Simulation summary

Formula & System & Theory & Remark & Result \\
\hline
clean Mo(110) surface & O atom (bonded to W, and to 3 Mo of the surface) of intact adsorbed WOCl4, coverage 0.89 × 10¹⁴ cm⁻² & r²SCAN ΔSCF on r²SCAN+rVV10 geometries & its lab check passed, but had no case like this; partly dissociated, with a bond stretched by over 18%; at best metastable, as a reacted form is lower & O 1s core-level binding energy relative to E$_{F}$ (calibrated against one experimental peak) 530.78 eV \\
aluminium nitride & ($\mathrm{Sc_{Al}}$ + $\mathrm{Ge_{Al}}$) complex, charge 0, spin 1/2, about C1 symmetry, nucleus: N with 2 Al at 1.84 to 1.86 Å, 1 Ge at 1.89 Å and 1 Sc at 2.08 Å, 1.89 Å from the atom with the most spin & HSE06 hybrid DFT & this charge is never the stable one & isotropic ¹⁴N hfcc 35.8 MHz; nitrogen-14 anisotropic hyperfine parameter (A∥ − a)/2 5.14 MHz; Voronoi spin population of the atom 0.107 electrons; spin-up minus spin-down s occupation in the atom's PAW sphere 0.012 electrons; p-orbital spin population in the atom's PAW sphere 0.062 electrons \\